Calculated properties

We ran r2SCAN meta-GGA on Cs2KSnOF5 (space group No. 107) and found that its computed energy gap is 3.6 eV.
When SnTaSTe3 (space group P3m1) is calculated with MS-PBEl, the electronic density of states near the Fermi level (within about 0.2 eV) is 0.779 states/eV per atom.
We ran optPBE-vdW on CaNiCl4 (space group No. 140) and found that its E_form is -1.6 eV per atom.
When ordered Hg0.4Zn0.6Se0.8Te0.2 (space group No. 160) is calculated with DFT (PBEsol) (remark: without LO-TO splitting), the maximum zone-center phonon frequency (no LO-TO splitting) is 226 1/cm.
When K2LaYO4 (space group No. 10) is calculated with SCAN0, the onset energy of strong light absorption (abs. coeff. 10/μm) is 6.760 eV, the reflectance (589 nm) is 7.786 %, the index of refraction n for 589 nm light is 1.774, the imaginary refractive index (589 nm) is 0.000, the index of refraction n for 193 nm light is 2.188 and the imaginary refractive index (193 nm) is 0.040.
We ran DFT-LDA on Ca4ZnO5 (space group No. 79) ((001) in-plane biaxial strain of +1.5%) and found that its computed energy gap is 3.0 eV.
We ran revTPSS on Co3Pt2Pd2Ni (space group No. 115) (remark: doubtful: it includes the strain energy of another functional's geometry) and found that its E_form is 0.0 eV per atom.
When Y2Pt3PdSn2 (space group P3m1) is calculated with N12, the V/N is 20 Å^3/atom.
We ran DFT (PBEsol) on K2PtBr6 (potassium hexabromoplatinate(IV)) (space group No. 128) ((001) in-plane biaxial strain of +1.5%) and found that its ΔE vs. the undeformed cell is 0.567 meV atom⁻¹ and its average in-plane normal stress (+ tensile, − compressive) is 0.222 GPa.
When Ru4CoNi3 (space group Imm2) (at 5 GPa) is calculated with r2SCAN meta-GGA, the computed energy gap is 0.0 eV.
We ran HISS on C14H14N4O6 (space group No. 2) (+3% axial strain along [100] at fixed cross-section) and found that its computed minimum direct band gap is 4.284 eV.
When Zr2SiC (space group No. 194) (same cell size and shape as Zr2GaC) is calculated with DFT (PBEsol), the computed energy gap is 0.0 eV.